Within r2SCAN+rVV10, ordered AlTe0.5S2.5 [P1] is found to have a minimum CB to CB+1 separation ΔE_min around the CBM of 0.39 eV, a smallest principal value of the conduction-band effective mass tensor of 0.37 mₑ, a heaviest principal electron mass of 4.42 mₑ, a magnitude of the exchange splitting of the conduction band edge of 0.00 eV, a vertical energy gap from the conduction band edge to the next band up of 0.48 eV and a smallest energy separation to the next band among states near the valence band maximum of 0.19 eV. RbYCdS3 [Cmcm] was studied in r2SCAN+rVV10, where its minimum CB to CB+1 separation ΔE_min around the CBM equals 0.17 eV, its smallest principal value of the conduction-band effective mass tensor equals 0.36 mₑ, its heaviest principal electron mass equals 0.97 mₑ, its magnitude of the exchange splitting of the conduction band edge equals 0.00 eV, its vertical energy gap from the conduction band edge to the next band up equals 0.36 eV and its smallest energy separation to the next band among states near the valence band maximum equals 0.00 eV. LaGeS3 [P21/c] was studied in r2SCAN+rVV10, where its minimum CB to CB+1 separation ΔE_min around the CBM equals 0.06 eV, its smallest principal value of the conduction-band effective mass tensor equals 0.64 mₑ, its heaviest principal electron mass equals 5.96 mₑ, its magnitude of the exchange splitting of the conduction band edge equals 0.00 eV, its vertical energy gap from the conduction band edge to the next band up equals 0.24 eV and its smallest energy separation to the next band among states near the valence band maximum equals 0.28 eV. 2H-SiC was studied in r2SCAN+rVV10 (remark: or more), where its minimum CB to CB+1 separation ΔE_min around the CBM equals 5.00 eV and its vertical energy gap from the conduction band edge to the next band up equals 5.00 eV. Within r2SCAN+rVV10, ZnSrSe2 [I-42d] is found to have a minimum CB to CB+1 separation ΔE_min around the CBM of 0.68 eV, a smallest principal value of the conduction-band effective mass tensor of 0.20 mₑ, a heaviest principal electron mass of 0.21 mₑ, a magnitude of the exchange splitting of the conduction band edge of 0.00 eV, a vertical energy gap from the conduction band edge to the next band up of 0.81 eV and a smallest energy separation to the next band among states near the valence band maximum of 1.10 eV.